Computed values

* tetragonal P42/nmc ZrO<sub>2</sub> with Ca substituting 6.25% of the cation sites and charge-compensating vacancies on 3.12% of the O sites, clamped to the polar phase's (111) plane at -2% biaxial strain, in its own lowest orientation, one quasi-random Zr30Ca2O62 cell: r²SCAN+rVV10 (remark: this method missed its lab check; the tetragonal cell is distorted, and is tetragonal only on average) average low-frequency dielectric constant at constant strain 33.9, out-of-plane static permittivity at fixed strain, fourfold axis about 55° from the film normal 37.2, lowest eigenvalue of the clamped static dielectric tensor 25.1, intermediate principal static dielectric constant (strain-clamped) 34.2, ε<sub>max</sub>^S (static, largest principal value) 42.5
* β-Si<sub>3</sub>N<sub>4</sub> (0001) surface without adsorbates, Zr atom (bonded to 4 Cl, and to 3 N of the surface) of intact adsorbed ZrCl4, coverage 0.67 per nm²: r²SCAN+rVV10 (remark: the surface is metastable, as it has a lower form) shortest Zr–Cl bond length 2.39 angstrom, longest Zr–Cl bond length 2.73 angstrom, d(Zr–N_surf) 2.25 angstrom, vertical distance above the highest heavy atom of the adsorbate-free surface 0.8 angstrom
* ZnGaInO<sub>4</sub> (space group No. 10), V<sub>Zn</sub>–W<sub>In</sub> pair, with its cations ordered, in its lowest form at each charge: HSEsol (remark: the supercell may bias an open shell's anisotropy; not checked against measurements) dΔE_f/dε for (001) in-plane biaxial strain (positive in tension), q = +2, ε<sub>F</sub> = 0 at the VBM 196 meV/%, first derivative of the defect formation energy with respect to tensile strain, [100] uniaxial stress, q = +2, Fermi level pinned at the top of the valence band 1 meV/%
* NO_ads → N_ads + O_ads on NiSi<sub>2</sub>(111), Si-terminated: optB88-vdW//rev-vdW-DF2 (remark: the same calculation in rev-vdW-DF2 missed its lab check; the surface itself rearranges) E<sub>TS</sub> − E<sub>IS</sub>, with the adsorbed reactant as initial state 0.35 eV
* the aqueous cleavage of the Si-O bond of Si(CH3)2(OH)-OSiH3 (a cluster model of a low-k organosilicate) by OH⁻, 3 further explicit waters, etchant at 1 mol/L, associative path: LC-ωPBE-D3(BJ)/SMD//B3LYP-D4 (remark: this method missed its lab check) Gibbs free energy of the reactant complex relative to the separated reactants at 25 °C 0.1 kJ/mol, ΔG of TS1 for Si-O bond formation at 25 °C with respect to the separate reactants 67.0 kJ/mol, ΔG<sub>IM</sub> relative to the sum of the isolated reactants (adduct intermediate, T = 25 °C) 56.3 kJ/mol, relative free energy of TS2 at 25 °C (Si-O cleavage, separated reactants taken as zero) 64.0 kJ/mol, Gibbs energy ΔG of the post-reactive complex relative to the reactants at infinite separation (25 °C) 2.6 kJ/mol
* intermediate in the aqueous oxidation of the Si-H bond of Si(OH)-H on an edge of a ten-atom cage cut from silicon and capped with H, as on a (100) face (a cluster model of silicon) by H2O2, 3 further explicit waters, etchant at 1 mol/L, multistep oxidation; at this point: adduct: B3LYP-D4/C-PCM Si–H distance to the leaving group 1.543 angstrom
* clean Si(111)-2×2 with adatoms, gain peak (mostly the symmetric Si-H stretch of SiH2 bonded to C and Si) in the infrared difference spectrum (after less before, reacting groups only, field normal to the surface, 20 cm-1 line width) of the step SiH3CH3(g) → SiH2CH3* + H* (at an adatom and the nearest rest atom (bare Si and bare Si)), 1.5 nm² cell: r²SCAN+rVV10 (remark: not checked against measurements; this method's intensities are noisy on Si and Ge, and weak ones by twofold or more; the product may have lower forms) increase in infrared intensity per cell (equivalent single line of the same height) 6.4 km/mol
* H<sub>2</sub>S on GaAs(110) with full OH coverage of the top Ga atoms and full H coverage of the top As atoms (one per atom), coverage 0.74 per nm², intact: r²SCAN+rVV10 (remark: the surface is metastable, as it has a lower form; at best metastable, as a reacted form is lower in r2SCAN+rVV10) substrate deformation energy E<sub>def</sub>,sub 0.04 eV, adsorbate preparation energy 0.01 eV, interaction energy between the deformed adsorbate and the deformed surface -0.48 eV, E<sub>c</sub>^nl contribution to E<sub>ads</sub> -0.11 eV, ΔE<sub>ZPE</sub> on adsorption 0.05 eV, highest-frequency harmonic mode of the adsorbate 2700 cm⁻¹
* gaseous NbCp(CO)3: ωB97M-V//ωB97X-D3(BJ) spin multiplicity of the ground state 1
* gas-phase dissociative ionization e⁻ + SiCl2(NCMe) → SiCl2 + MeCN⁺ + 2 e⁻, NCMe: acetonitrile: ωB97M-V//ωB97X-D3(BJ) (remark: not checked against measurements) thermochemical threshold at 0 K 12.27 eV
* TiCl<sub>4</sub> + Si<sub>2</sub>Cl<sub>6</sub> → Ti(SiCl<sub>3</sub>)Cl<sub>3</sub> + SiCl<sub>4</sub> (silylation, gas phase): PBE0-D3(BJ)//ωB97X-D3(BJ) (remark: not checked against measurements) ΔH‡ (298 K, singlet path, vs. separated reactants) 207.8 kJ/mol
* zinc blende Si<sub>0.5</sub>Ge<sub>0.5</sub> (space group No. 216), F<sub>i</sub>–Sn<sub>Ge</sub> pair, an ordered alloy, charge +1, atom: Si with 1 F at 1.68 Å and 3 Ge at 2.37 Å, 1.7 Å from the defect: HSE06 ΔSCF on r²SCAN geometries (remark: such values missed their lab check; one k-point can split like atoms by about 0.3 eV; the frozen core may make Si's shifts 10 to 20% too large) E<sub>B</sub>(Si 2p) − E<sub>B</sub>(Si 2p, perfect crystal) 1.34 eV
* H-covered, 2×2-reconstructed InP(001) surface, reaction InCH3(g) + H* → InH(CH3)* (insertion in a surface bond) at a surface P atom, one H on each dimer, 1.39 nm² cell: r²SCAN+rVV10 zero-point energy correction to the activation energy from the adsorbed state -0.08 eV, zero-point vibrational energy (ZPVE) correction to the TS energy, relative to the separated reactants -0.05 eV, ZPE correction to the adsorption energy of the unreacted adsorbed state 0.03 eV, zero-point vibrational energy (ZPVE) correction to the reaction energy of the product relative to the separated reactants 0.01 eV
* reaction Ru(Me-amd)2(CO)2* → Ru(Me-amd)2(CO)* + CO* on Ru(0001) precovered with 12.6 Si per nm², 1.59 nm² cell, Me-amd: N,N'-dimethylacetamidinate: harmonic transition-state theory on RPBE//rev-vdW-DF2 (remark: the layer has a lower arrangement that the search missed; the surface itself rearranges; the layer rearranges into a lower form than its reference; the search may have missed a lower arrangement of the layer; DFT didn't follow the whole path; may be too fast, as any rise to the separated fragments isn't counted) log10 of the probability of reaction per surface impingement from the gas at 300 °C -27.9
* clean GaN(000-1)-(2×2) with Ga adatoms, neutral O atom on N's site, 1.05 nm² cell: RPBE//r²SCAN+rVV10 (remark: r2SCAN+rVV10 missed its lab check; includes a rearrangement of the surface; the polar slab has an unscreened field; the reference has a trapped carrier, so it depends on that one's depth) segregation energy from the fifth atomic layer to the top atomic layer (a site that bears an adatom) (negative if favourable) -0.71 eV, segregation energy from the fifth to the third atomic layer (negative if favorable) -0.62 eV
* isolated Cu adatom on W(110) whose top layer contains Pd at a fraction of 1/4: r²SCAN+rVV10 (remark: this method missed its lab check on metal adatoms; the added element's arrangement is assumed) E<sub>b</sub> of the adatom relative to the free atom (negative = bound) -3.899 eV